alpha-Al2O3 (space group R-3c), interstitial N, charge +3, atom: Al with 6 O at 1.82 to 2.17 Å and 1 N at 2.19 Å, 2.2 Å from the defect by HSE06 ΔSCF on r²SCAN geometries (remark: such values missed their lab check, which had only other elements; metastable, as the same atoms form a lower defect) => Al 2p binding energy shift with respect to the pristine bulk 1.55 eV
w-aluminum nitride, H interstitial defect adjacent to a N vacancy defect, charge +2, atom: Al with 3 N at 1.83 to 1.84 Å, 2.0 Å from the defect by PBEsol ΔSCF on r²SCAN geometries (remark: such values missed their lab check, which had only other elements; the H fills the vacancy) => Al 2p binding energy shift with respect to the pristine bulk 1.56 eV